First-principles data

## orthorhombic Zr4Pd4Li3Ag (space group Imm2, no. 44)
PET-OMat-S (machine-learned potential) results
mean atomic volume: 17.6 A^3/atom

## rhombohedral Ba2YSbO6 (space group R-3, no. 148)
r2SCAN results
E_f: -3.02 eV per atom

## rhombohedral LuAuSSe (space group R-3m, no. 166)
WC results
conduction-band effective mass: 0.19 m0

## orthorhombic RuB2 (space group Pmmn, no. 59), -0.5% biaxial strain in the (100) plane
HISS results
lowest ω_opt(Γ) (< 0 if imaginary): 167.1 cm⁻¹